Simulation summary

Rh5ZnB2 (Immm) | DFT-r2SCAN | average net Bader charge per Rh atom: -0.17 e | average net Bader charge per Zn atom: 0.42 e | average net Bader charge per B atom: 0.23 e
Ca2Pd5Zn4 (Fmmm, No. 69) | DFT-r2SCAN | average net Bader charge per Ca atom: 1.46 e | average net Bader charge per Pd atom: -0.72 e | average net Bader charge per Zn atom: 0.17 e
CaIn3Bi2 (C2/c, No. 15) | r2SCAN+rVV10 | average net Bader charge per Ca atom: 1.34 e | average net Bader charge per In atom: -0.02 e | average net Bader charge per Bi atom: -0.65 e
ZrPtCu4 (F-43m) | DFT-r2SCAN | average net Bader charge per Zr atom: 1.76 e | average net Bader charge per Pt atom: -1.09 e | average net Bader charge per Cu atom: -0.17 e
Ti4InC (Cmcm) | DFT-r2SCAN | average net Bader charge per Ti atom: 0.96 e | average net Bader charge per In atom: -1.51 e | average net Bader charge per C atom: -2.33 e
Y6MgRh2 (Immm, No. 71) | DFT-r2SCAN | average net Bader charge per Y atom: 1.03 e | average net Bader charge per Mg atom: -1.18 e | average net Bader charge per Rh atom: -2.51 e
Ca2In3Sn3 (Pmmm) | DFT-r2SCAN | average net Bader charge per Ca atom: 1.32 e | average net Bader charge per In atom: -0.26 e | average net Bader charge per Sn atom: -0.61 e
Ta3Fe2Ru (P4/mmm, No. 123) | DFT-r2SCAN | average net Bader charge per Ta atom: 0.93 e | average net Bader charge per Fe atom: -0.77 e | average net Bader charge per Ru atom: -1.26 e
BaBiO2I (Cmcm, No. 63) | DFT-r2SCAN | average net Bader charge per Ba atom: 1.57 e | average net Bader charge per Bi atom: 1.78 e | average net Bader charge per O atom: -1.29 e | average net Bader charge per I atom: -0.76 e
Cs4Ce3AgS8 (R-3m, No. 166) | r2SCAN+rVV10 | average net Bader charge per Cs atom: 0.79 e | average net Bader charge per Ag atom: 0.50 e | average net Bader charge per Ce atom: 1.96 e | average net Bader charge per S atom: -1.19 e
CsCdAmTe3 (Cmcm, No. 63) | r2SCAN+rVV10 | average net Bader charge per Cs atom: 0.78 e | average net Bader charge per Cd atom: 0.48 e | average net Bader charge per Am atom: 1.49 e | average net Bader charge per Te atom: -0.92 e
CaLa2YAs4 (P2/m, No. 10) | r2SCAN+rVV10 | average net Bader charge per Ca atom: 1.43 e | average net Bader charge per La atom: 1.66 e | average net Bader charge per Y atom: 1.83 e | average net Bader charge per As atom: -1.64 e
LaIr3B2 (P6/mmm, No. 191) | DFT-r2SCAN | average net Bader charge per La atom: 1.56 e | average net Bader charge per Ir atom: -0.53 e | average net Bader charge per B atom: 0.01 e
Ca8Cu2Zn (Cm) | DFT-r2SCAN | average net Bader charge per Ca atom: 1.04 e | average net Bader charge per Cu atom: -2.86 e | average net Bader charge per Zn atom: -2.57 e
RhIrZn4Ge2 (P-6m2, No. 187) | DFT-r2SCAN | average net Bader charge per Rh atom: -0.94 e | average net Bader charge per Ir atom: -1.29 e | average net Bader charge per Zn atom: 0.42 e | average net Bader charge per Ge atom: 0.27 e
InMo6Se4S4 (P1, No. 1) | DFT-r2SCAN | average net Bader charge per In atom: 1.21 e | average net Bader charge per Mo atom: 0.92 e | average net Bader charge per Se atom: -0.76 e | average net Bader charge per S atom: -0.92 e
MgIn2HfO6 (R3, No. 146) | DFT-r2SCAN | average net Bader charge per Mg atom: 1.76 e | average net Bader charge per In atom: 1.95 e | average net Bader charge per Hf atom: 2.69 e | average net Bader charge per O atom: -1.39 e
Rb2S3 (Cmc21, No. 36) | r2SCAN+rVV10 | average net Bader charge per Rb atom: 0.81 e | average net Bader charge per S atom: -0.54 e
AuSb2Se (Pmmm) | DFT-r2SCAN | average net Bader charge per Au atom: -0.54 e | average net Bader charge per Sb atom: 0.60 e | average net Bader charge per Se atom: -0.66 e
USe2O7 (P-1, No. 2) | r2SCAN+rVV10 | average net Bader charge per U atom: 3.09 e | average net Bader charge per Se atom: 2.13 e | average net Bader charge per O atom: -1.05 e
Au14ZnSn (P4/mmm) | DFT-r2SCAN | average net Bader charge per Au atom: -0.12 e | average net Bader charge per Zn atom: 0.71 e | average net Bader charge per Sn atom: 0.91 e
Ba2RhPtIn6 (Immm, No. 71) | DFT-r2SCAN | average net Bader charge per Ba atom: 1.12 e | average net Bader charge per Rh atom: -0.98 e | average net Bader charge per Pt atom: -1.35 e | average net Bader charge per In atom: 0.01 e
RbTlAs2O6 (C2/c, No. 15) | DFT-r2SCAN | average net Bader charge per Rb atom: 0.89 e | average net Bader charge per Tl atom: 0.84 e | average net Bader charge per As atom: 2.76 e | average net Bader charge per O atom: -1.21 e
BaSrMgAsP (Cmc21, No. 36) | r2SCAN+rVV10 | average net Bader charge per Ba atom: 1.34 e | average net Bader charge per Sr atom: 1.37 e | average net Bader charge per Mg atom: 1.55 e | average net Bader charge per As atom: -2.12 e | average net Bader charge per P atom: -2.15 e